At the HSE06 hybrid DFT level, an In vacancy near the interface of HfO2 on In-terminated InAs(001) (0.2 Å into the InAs from interface 2, the lower cation-terminated (001) face of InAs against HfO2, at a site bonded to 2 As + 3 O) (remark: one site in one model; one charge is only metastable; includes a wider rearrangement of the stack; the carrier is trapped on other atoms nearby; the defect moves or rebonds away from this site; not converged with the cell's size; this method missed its lab check; includes rebonding) shows a mass-weighted distortion ΔQ (0/-1) of 56.7 amu^½ Å.
At the DD-r2SCAN level, the Al–Al complex (Al_Si–Al_Si) in 4H-silicon carbide (on the hexagonal site of Si and the hexagonal site of Si, net spin 1 μB at charge -1 and 0 μB at charge -2) (remark: the pair isn't bound at some charges) shows a total mass-weighted distortion ΔQ (-1/-2) of 0.77 amu^½ Å and a maximum ionic displacement between the -1 and -2 charge states of 0.06 Å.
At the DD-r2SCAN level, the Al–C complex (Al_Si–C_Si) in α-quartz silicon dioxide (net spin 1 μB at charge 0 and 0 μB at charge -1) shows a total mass-weighted distortion ΔQ (0/-1) of 6.15 amu^½ Å and a maximum ionic displacement between the 0 and -1 charge states of 0.70 Å.
At the HSE06 hybrid DFT level, the oxygen vacancy (V_O) close to the interface of indium-terminated InAs(001) with Al2O3 (4.5 Å into the amorphous Al2O3 from interface 2, the lower cation-terminated (001) face of InAs against Al2O3, at a site bonded to 3 Al) (remark: one site in one model; one charge is only metastable; includes a wider rearrangement of the stack; a nearby site is lower; a lower state of another sort isn't counted; a lower structure may be missing; this method missed its lab check; includes rebonding) shows a mass-weighted distortion ΔQ (+2/0) of 21.3 amu^½ Å.
According to DD-r2SCAN, the P–vacancy complex (P_Ge–Vac_Ge) in zinc-blende SiGe (an ordered alloy, net spin 0 μB at charge +1 and 1 μB at charge 0, in a metastable form at charge 0) (remark: the same atoms are lower as another defect) has a total mass-weighted distortion ΔQ (+1/0) of 4.00 amu^½ Å and a maximum ionic displacement between the +1 and 0 charge states of 0.28 Å.
According to HSE06 hybrid DFT, a S dopant on a N site in aluminum nitride (net spin 0 μB at charge +1 and 1 μB at charge 0) has a total mass-weighted distortion ΔQ (+1/0) of 1.87 amu^½ Å and a maximum ionic displacement between the +1 and 0 charge states of 0.21 Å.
According to HSE06 hybrid DFT, an O vacancy near the interface of orthorhombic HfO2(100) on amorphous Al2O3 (5.9 Å into the orthorhombic HfO2 from interface 1, at a site bonded to 3 Hf) (remark: one site in one model; the defect moves or rebonds away from this site; this method missed its lab check; includes rebonding) has a mass-weighted distortion ΔQ (+2/0) of 16.0 amu^½ Å.
At the DD-r2SCAN level, a vacancy of N in BN in F-43m (net spin 0 μB at charge +3 and 1 μB at charge +2) shows a total mass-weighted distortion ΔQ (+3/+2) of 0.88 amu^½ Å and a maximum ionic displacement between the +3 and +2 charge states of 0.12 Å.
At the r2SCAN meta-GGA level, a Ti dopant on a Cd site in cadmium telluride (net spin 1 μB at charge +1 and 2 μB at charge 0) shows a total mass-weighted distortion ΔQ (+1/0) of 2.76 amu^½ Å and a maximum ionic displacement between the +1 and 0 charge states of 0.08 Å.
At the HSE06 hybrid DFT level, the Be–vacancy complex (Be_Ga–Vac_Ga) in gallium(III) nitride (net spin 2 μB at charge -2 and 1 μB at charge -3) (remark: the pair isn't bound at some charges) shows a total mass-weighted distortion ΔQ (-2/-3) of 1.66 amu^½ Å and a maximum ionic displacement between the -2 and -3 charge states of 0.10 Å.
At the HSE06 hybrid DFT level, the vacancy–H complex (Vac_Ga–H_i) in β-gallium(III) oxide (on the Ga site with 4 O neighbours at a mean 1.84 Å, net spin 2 μB at charge +2 and 1 μB at charge +1) (remark: the same atoms are lower as another defect) shows a total mass-weighted distortion ΔQ (+2/+1) of 6.93 amu^½ Å and a maximum ionic displacement between the +2 and +1 charge states of 0.69 Å.
At the HSE06 hybrid DFT level, W on Hf's site in HfO2 in Pca21 (net spin 1 μB at charge -3 and 0 μB at charge -4) shows a total mass-weighted distortion ΔQ (-3/-4) of 7.76 amu^½ Å and a maximum ionic displacement between the -3 and -4 charge states of 0.48 Å.
According to HISS, the N–Pt complex (N_Si–Pt_Si) in silicon (net spin 0 μB at charge +1 and 1 μB at charge 0) (remark: one charge is never the lowest (negative U)) has a total mass-weighted distortion ΔQ (+1/0) of 1.73 amu^½ Å and a maximum ionic displacement between the +1 and 0 charge states of 0.10 Å.
At the HSE06 hybrid DFT level, a Ni dopant on a Hf site in hafnium orthosilicate in #141 (net spin 3 μB at charge -1 and 2 μB at charge -2) shows a total mass-weighted distortion ΔQ (-1/-2) of 2.24 amu^½ Å and a maximum ionic displacement between the -1 and -2 charge states of 0.25 Å.
At the HSE06 hybrid DFT level, a Pd substitutional in cubic diamond (carbon) (net spin 0 μB at charge +2 and 1 μB at charge +1) shows a total mass-weighted distortion ΔQ (+2/+1) of 1.33 amu^½ Å and a maximum ionic displacement between the +2 and +1 charge states of 0.12 Å.
At the DD-r2SCAN level, a Sn vacancy defect in rutile stannic oxide (net spin 1 μB at charge -3 and 0 μB at charge -4) (remark: an unsure charge correction) shows a total mass-weighted distortion ΔQ (-3/-4) of 3.01 amu^½ Å and a maximum ionic displacement between the -3 and -4 charge states of 0.20 Å.